Calculated properties

When Cs2MgSe8Sn3 (P212121) is calculated with AM05, the ΔHf is -0.74 eV per atom.

When ErO4V (I41/amd) is calculated with DFT (LDA), the ΔHf is -3.37 eV per atom.

When PrPt (Pnma) is calculated with BEEF-vdW, with its ensemble's spread, the ΔHf is -1.13 eV per atom. In the lab, PrPt (Cmcm) shows a formation enthalpy of -206.9 kJ/mol, or -1.072 eV/atom (298 K, high temperature calorimetry).

When Ba2YbTaO6 (Fm-3m) is calculated with HSEsol, the ΔHf is -3.31 eV per atom.

When B3HLiNaO8Si (P21/c) is calculated with optB86b-vdW, the ΔHf is -2.45 eV per atom.

When EuGeLi2S4 (I-42m) is calculated with PBE0, the ΔHf is -1.38 eV per atom.

When rhombohedral I3Sb is calculated with PET-MAD (a learned potential that was trained on r2SCAN), at its own relaxed structure and not DFT's, the ΔHf is -0.39 eV per atom. When I3Sb (R-3) is measured, the formation enthalpy is -95.4 kJ/mol (298 K).

We ran PET-OMATPES (a learned potential that was trained on r2SCAN), at its own relaxed structure and not DFT's on ClI (P21/c) and found that its ΔHf is -0.20 eV per atom. In experiments on it, the formation enthalpy is -8.4 kcal/mol (298 K).